Formula	System	Functional	Remark	log10(net TOF / s⁻¹) at 250 °C, without competing reactions	log10(net TOF / s⁻¹) at 400 °C, without competing reactions	log10(net TOF / s⁻¹) at 550 °C, without competing reactions
a-SiO2 with a surface OH coverage of 4.1 per nm²	reaction O-H* + MoOCl4 → O-MoOCl3* + HCl at a full inhibitor layer of (dimethylamino)trimethylsilane (bound by SiMe3(NMe2) + H* → SiC3H9* + C2H7N; 2.8 per nm²), 1.45 nm² supercell, gas pressure 10 Pa	transition-state theory on rev-vdW-DF2//r²SCAN+rVV10	not checked against measurements; one patch of a glass that a learned potential made; the slab has a lower form; with estimated vibrations	-19.3	-15.2	-12.6